Formula & Space group & Theory & Onset of direct absorption at 1 per μm [eV] & Calculated onset above band gap [eV] & Onset of direct absorption at 10 per μm [eV] & Direct absorption at 589 nm [per μm] & Efficiency of an ideal solar cell 0.5 μm thick by direct absorption [%] \\
\hline
C6H7O3F & P1 & r2SCAN+rVV10 shifted to the HSE06 gap & 7.24 & 0.47 & 8.65 & 0.00 & 0.0 \\
Ba$_{3}$As$_{2}$S$_{7}$ & C2/c, monoclinic & r2SCAN+rVV10 shifted to the HSE06 gap & 3.04 & 0.04 & 3.53 & 0.00 & 4.1 \\